Computed values

Crystal & Space group & Case & Method & Remark & Formation energy from the elements [eV atom⁻¹] \\
\hline
Ti$_{2}$CoPd & No. 123 & - & r2SCAN+rVV10 & - & -0.41 \\
ZrAgGe & I4/mmm & - & GGA-PBEsol & - & -0.56 \\
HfV$_{3}$CN$_{2}$ & No. 44 & - & RPA@r2SCAN & - & -0.91 \\
LaZn$_{2}$Si$_{2}$N & No. 123 & - & MACE-MPA-0 (machine-learned potential) & - & -0.25 \\
BaAl2SnO6 & R-3 & - & BLYP+D3 & doubtful: it includes the strain energy of another functional's geometry & -2.76 \\
C8H18N2O4 & C2/m & - & SevenNet-0+D3(BJ) (machine-learned potential) & - & -0.52 \\
Sr8AuN4 & #166 & - & r²SCAN & - & -0.74 \\
YScN$_{2}$ & No. 12 & - & DFT-LDA & - & -2.40 \\
RuAlO$_{3}$ & No. 148 & - & GGA-PBEsol & - & -1.83 \\
LuSbO$_{4}$ & No. 88 & - & MACE-MPA-0 (machine-learned potential) & - & -2.55 \\
La$_{3}$LuIn$_{4}$ & No. 123 & - & r²SCAN & - & -0.62 \\
Au$_{4}$Ag$_{3}$ & No. 71 & - & GGA-PBEsol & - & -0.06 \\
C10H10AuN2S8 & P-1 & - & r²SCAN & doubtful: it includes the strain energy of another functional's geometry & -0.02 \\
Co$_{4}$AgRu$_{5}$ & No. 123 & - & rev-vdW-DF2 & doubtful: it includes the strain energy of another functional's geometry & 0.25 \\
Ti4Se7Te & P3m1 & - & rVV10 & - & -1.03 \\
TiIr$_{2}$ & No. 62 & - & r2SCAN+D3(BJ)-ATM & - & -0.81 \\
AlYAg$_{2}$ & No. 225 & - & r²SCAN & - & -0.36 \\
RuCu$_{2}$ & No. 63 & - & DFT-LDA & - & 0.31 \\
Ti$_{4}$C$_{2}$PSe & No. 187 & - & GGA-PBEsol & - & -1.15 \\
La3Cr2N6 & I4/mmm & spins ferromagnetic & AM05 & doubtful: it includes the strain energy of another functional's geometry & -1.27 \\
SrPdH$_{6}$ & No. 166 & - & MACE-MPA-0+D3(BJ) (machine-learned potential) & - & -0.34 \\
VWB$_{2}$ & No. 38 & - & RPA@r2SCAN & - & -0.65 \\
NbWMoSe$_{6}$ & No. 156 & - & HSE & doubtful: it includes the strain energy of another functional's geometry & -0.77 \\
Sr$_{2}$MgCl$_{6}$ & No. 12 & - & DFT-LDA & doubtful: it includes the strain energy of another functional's geometry & -2.45 \\